Crystal; Symmetry; Case; Method; Result
ordered Ta0.5Nb0.5C; Pmm2; in the TaNbN2 lattice; optB86b-vdW; "DOS within ~0.2 eV of E_F 0.709 states/eV per atom; ⟨v_F⟩ 4.021 10⁵ m/s"
PbCdPF; P4/nmm; -; LDA; formation energy per atom -0.88 eV per atom